DFT results

At the GW (G0W0 from r2SCAN) level, Ga7AlSb8 (space group F-43m) shows a calculated bandgap of 0.9 eV.

According to r2SCAN, the 99Ru Mössbauer spectrum of Ba3Co2RuO9 (space group Cm) has a δ_IS (Ru, rel. to Ru metal) of -0.01 mm/s, a Mössbauer quadrupole coupling of ruthenium of -0.12 mm/s, a V_zz at the Ru nucleus of -1.49 ×10²¹ V/m² and an asymmetry parameter η of the Ru EFG tensor of 0.64.

According to r2SCAN, La2YPt4Ga3 (space group P-4m2) has a resistivity–mean free path product along the worst axis of 48.8 ×10⁻¹⁶ Ω m².

At the HSE06 level, CsMgZnCl5 (space group C2/c) shows a calculated smallest direct gap of 5.85 eV and a calculated band gap with SOC of 5.83 eV.

At the r2SCAN level, monoclinic Au2 Ba1 Zn3 (space group C2/m) shows an ε_2^inter(3 eV) of 7.4 and an ε_2^inter(5 eV) of 4.8.

According to r2SCAN+rVV10, cubic Am1 Br6 Cs2 Cu1 (space group Fm-3m) has an average Bader volume of Cs of 38.7 Å^3, an average Bader volume of Cu of 12.4 Å^3, an average Bader volume of Am of 20.9 Å^3 and an average Bader volume of Br of 36.6 Å^3.

According to r2SCAN, SrPdAg2In (space group Imm2) has an ε_2^inter(0.5 eV) of 60, an ε_2^inter(0.75 eV) of 44, an ε_2^inter(1 eV) of 33, an ε_2^inter(1.25 eV) of 25, an ε_2^inter(1.5 eV) of 22 and an ε_2^inter(2 eV) of 8.5.

According to r2SCAN, monoclinic Cu3 Ga4 (space group C2/m) has a resistivity–mean free path product along the worst axis of 11.7 ×10⁻¹⁶ Ω m².